First-principles data

Q: What does r2SCAN on r2SCAN+rVV10 geometries give for an N atom (in C6H23HfN6Ti; bonded to 2 H and Hf; accepting an H bond from N) of the adsorbed product of the step Hf-N-H* + Ti(NMe2)4 → Hf-N-Ti(NMe2)3* + HNMe2 (earlier: HfCl4 binds at N-H and loses Cl as HCl, then NH3 replaces the grafted group's Cl with NH2, releasing HCl (three times)) on β-Si3N4(0001) slab terminated by 6.0 NH2 and 6.0 NH per square nanometer of surface (coverage 0.67 per nm²) (remark: the product may have lower forms)?
A: The ground-state QTAIM charge of N is -1.37 e, the Q_Bader of N (final state, incl. core-hole charge) is -1.25 e and the increase in the adsorbate's Bader electron population with the core hole (an overestimate of the charge transfer) is 0.19.

Q: What does r2SCAN on r2SCAN+rVV10 geometries give for an N atom (in C4H11NSi; bonded to 2 C and Si; accepting an H bond from O) of the adsorbed product of the step O-SiMe2(NMe2)* + H → O-SiMe2(NMeCH2)* + H2 (earlier: SiMe2(NMe2)2 binds at O-H and loses NMe2 as HNMe2) on α-cristobalite SiO2(101) with 4.9 single silanols per nm² (coverage 0.61 per nm²) (remark: the product may have lower forms)?
A: The ground-state QTAIM charge of N is -1.55 e, the Q_Bader of N (final state, incl. core-hole charge) is -1.35 e and the increase in the adsorbate's Bader electron population with the core hole (an overestimate of the charge transfer) is 0.11.